Computed values

According to r²SCAN, Na5Ho4Si4O16F (I-4) has an E_form of -3.2 eV atom⁻¹. At the r²SCAN level, La3Ir4Zn7 (No. 12) shows an E_form of -0.5 eV atom⁻¹. According to r2SCAN+rVV10, Na3NpGe2Te6 (No. 12) has an E_form of -0.7 eV atom⁻¹. According to r2SCAN+U, CsRa2Co2F9 (No. 160) has an E_form of -3.2 eV atom⁻¹. According to r2SCAN+rVV10, Na3PrHo2Se6 (No. 12) has an E_form of -2.0 eV atom⁻¹. At the r²SCAN level, Fe2Pt (No. 62) shows an E_form of -0.2 eV atom⁻¹. At the r²SCAN level, Ni2Ga2Si (No. 164) shows an E_form of -0.4 eV atom⁻¹. At the r2SCAN+U level, VWO4 (No. 60) shows an E_form of -2.3 eV atom⁻¹. At the r2SCAN+U+rVV10 level, MgCoCl4 (No. 10) shows an E_form of -1.6 eV atom⁻¹. According to r2SCAN+rVV10, Cs3Re2NCl10 (I4/mmm) has an E_form of -1.5 eV atom⁻¹. According to r²SCAN, MgZn2-type DyMg2 has an E_form of -0.1 eV atom⁻¹. At the r²SCAN level, LaPd5Sb (R-3) shows an E_form of -0.7 eV atom⁻¹.